Simulation summary

With harmonic transition-state theory on optB88-vdW//rev-vdW-DF2, we obtain for AlH(N(CH$_3$)$_3$)* → Al(N(CH$_3$)$_3$)* + H* on Rh(111) (remark: the same calculation in rev-vdW-DF2 missed its lab check on barriers) a log10 of the reverse reaction rate per site in s⁻¹ at unit coverages and 300 °C of 12.6.